Task: estimate the r2SCAN on HSE06 geometries result for C on O's site in monoclinic ZrO2 (P21/c) (charge -1, spin 1/2, on the O site with 4 Zr at a mean 2.21 Å, about C1 symmetry, nucleus: Zr with 6 O at 2.10 to 2.25 Å and 1 C at 2.24 Å, 2.24 Å from the atom with the most spin) (remark: this charge is never the stable one; the isotropic part is numerically unsure by about 3 MHz; the isotropic part lacks core polarization; in a test radical the isotropic part was over 25% off the all-electron value).
Answer: ⁹¹Zr Fermi contact term A_iso 13.7 MHz